Within ωB97M-V//r²SCAN+rVV10, the reaction Hf(HCOO)4* → Hf vacancy + Hf(HCOO)4(g) at a top Hf atom (originally bonded to 6 F; already out on the surface, 6.3 Å from its lattice site) on F-covered monoclinic HfO<sub>2</sub>(-111), 18.3 F atoms/nm² (1.31 nm² supercell with the surface rebuilt) (remark: not checked against measurements; the last uptake includes an O atom's return to its site; the surface has many rebuilt forms, and lower ones may exist; the surface is metastable, as it has a lower form) is found to have a desorption energy of the etching product of 4.42 eV. The reaction Ga(OiPr)3* → Ga vacancy + Ga(OiPr)3(g) at a top Ga atom (originally bonded to 5 F) on fivefold site on the (01-12) surface of GaF<sub>3</sub> (surface unit cell of 2.01 nm²) was studied in HSE06-D3(BJ)//r²SCAN+rVV10 (remark: not checked against measurements; a state is an ion pair, not a neutral adsorbed molecule; a state may be metastable), where its desorption energy of the etching product equals 4.36 eV. Within ωB97M-V//r²SCAN+rVV10, the reaction HfI3* + F* → HfFI3(g) at the added Hf atom (originally bonded to 6 F) on HfF<sub>4</sub>(100) with an extra HfF<sub>4</sub> formula unit (surface unit cell of 1.52 nm²) (remark: not checked against measurements) is found to have a desorption energy of the etching product of 1.95 eV. Within r²SCAN+rVV10, the reaction Cu(tfac)2* → Cu vacancy + Cu(tfac)2(g) (tfac = trifluoroacetylacetonate) at a top Cu atom (originally bonded to 4 Cl) on CuCl<sub>2</sub> (001) (surface unit cell of 1.67 nm²) (remark: not checked against measurements; a lower magnetic state may exist; a state is an ion pair, not a neutral adsorbed molecule; its electronic state is in doubt) is found to have a desorption energy of the etching product of 1.27 eV. The reaction Sn(SCH3)4* → Sn vacancy + Sn(SCH3)4(g) at a top Sn atom (originally bonded to 5 O and 1 F) on fluorinated (110) surface of rutile SnO<sub>2</sub> bearing 9.3 F atoms per nm² (surface unit cell of 1.29 nm²) was studied in RPBE//r²SCAN+rVV10 (remark: not checked against measurements; a state may be metastable; sensitive to the slab's thickness), where its desorption energy of the etching product equals -0.26 eV. The reaction Sc(OH)* + 2 F* → Sc vacancy + ScF2(OH)(g) at a top Sc atom (originally bonded to 5 F) on fivefold site on the (100) surface of ScF<sub>3</sub> (surface unit cell of 1.62 nm²) was studied in HSE06-D3(BJ)//r²SCAN+rVV10 (remark: not checked against measurements; includes a rearrangement of the surface; the vacancy's form may be peculiar to r2SCAN+rVV10), where its desorption energy of the etching product equals 5.87 eV. The reaction Y(NMe2)3* → Y vacancy + Y(NMe2)3(g) at a top Y atom (originally bonded to 3 O and 3 F) on fluorinated bixbyite Y<sub>2</sub>O<sub>3</sub>(111) with 3.1 F/nm² (surface unit cell of 1.94 nm²) was studied in RPBE//r²SCAN+rVV10 (remark: not checked against measurements; a state may be metastable), where its desorption energy of the etching product equals 2.19 eV. The reaction AgI* → Ag vacancy + AgI(g) at a top Ag atom (originally bonded to 4 Cl) on AgCl (100) (surface unit cell of 1.81 nm²) was studied in RPBE//r²SCAN+rVV10 (remark: not checked against measurements; the whole slab distorted, so it may not be the real surface), where its desorption energy of the etching product equals 0.71 eV.